DFT results

1. tetragonal Fe2As (P4/nmm), (100) surface, 3.7 Å film: PBE nearest-neighbor distance averaged over all atoms 2.393 Å, distance between the top and bottom atomic planes of the slab 2.716 Å, shortest interatomic distance 2.339 Å
2. SrSi₂ (No. 166), (112̄0) slab, 9.7 Å film: PBEsol nearest-neighbor distance averaged over all atoms 2.607 Å, distance between the top and bottom atomic planes of the slab 8.162 Å, shortest interatomic distance 2.295 Å
3. Hf₃Se₅S, two-dimensional crystal: PBE nearest-neighbor distance averaged over all atoms 2.623 Å, separation of the outermost nuclei along the surface normal 3.171 Å, cell length a 6.488 Å, average distance from S to its 3 nearest neighbors 2.545 Å, average distance from Se to its 3 nearest neighbors 2.686 Å
4. rutile VO₂ (No. 136), (001) slab, 4.3 Å film: PBE nearest-neighbor distance averaged over all atoms 1.811 Å, distance between the top and bottom atomic planes of the slab 2.757 Å, shortest interatomic distance 1.799 Å
5. defect stannite ZnIn₂Se₄ (No. 121), (101) slab, 10.2 Å film: r²SCAN nearest-neighbor distance averaged over all atoms 2.476 Å, distance between the top and bottom atomic planes of the slab 9.325 Å, shortest interatomic distance 2.388 Å
6. Al₃PSb₂ (No. 44), (100) slab, 6.3 Å film: PBEsol nearest-neighbor distance averaged over all atoms 2.459 Å, distance between the top and bottom atomic planes of the slab 4.834 Å, shortest interatomic distance 2.325 Å
7. InSb-I, (110) slab, 13.8 Å film: r²SCAN nearest-neighbor distance averaged over all atoms 2.827 Å, distance between the top and bottom atomic planes of the slab 12.19 Å, shortest interatomic distance 2.813 Å
8. CuGaSTe (No. 160), (112̄0) slab, 6.0 Å film: PBEsol nearest-neighbor distance averaged over all atoms 2.319 Å, distance between the top and bottom atomic planes of the slab 4.487 Å, shortest interatomic distance 2.207 Å
9. Hg₂ZnS₂Se (No. 156), (112̄0) slab, 8.3 Å film: PBE nearest-neighbor distance averaged over all atoms 2.451 Å, distance between the top and bottom atomic planes of the slab 7.141 Å, shortest interatomic distance 2.316 Å
10. CoNiGe2Si2 (R-3m), (11-20) surface, 5.8 Å film: PBEsol nearest-neighbor distance averaged over all atoms 2.317 Å, distance between the top and bottom atomic planes of the slab 4.164 Å, shortest interatomic distance 2.263 Å
11. CdI2-type PtSe₂, two-dimensional crystal, 3 layers: PBE+D3(BJ) nearest-neighbor distance averaged over all atoms 2.521 Å, separation of the outermost nuclei along the surface normal 12.42 Å, average layer spacing d_avg 4.901 Å
12. Ca₂N (No. 166), (112̄0) slab, 8.9 Å film: PBEsol nearest-neighbor distance averaged over all atoms 2.264 Å, distance between the top and bottom atomic planes of the slab 7.054 Å, shortest interatomic distance 2.185 Å